Simulation summary

cubic ordered Hg₀.₁₂₅Cd₀.₈₇₅Te [F4̄3m, No. 216] by r²SCAN+rVV10 -> bulk modulus 43 GPa
cubic Bi₂Ge₂O₇ [Fd3̄m, No. 227] by DFT-HSE06 -> calculated band gap 3.82 eV
MgTa2B6 [R-3m] by DFT-r2SCAN -> phonon-limited resistivity at 300 K 10.6 μΩ cm
monoclinic NiO₂ (nickel dioxide) [C2/m, No. 12] by r²SCAN+U+rVV10, without spin-orbit coupling, at 300 K -> density-of-states mass of the electrons 3.08 mₑ, density-of-states mass of the holes 8.28 mₑ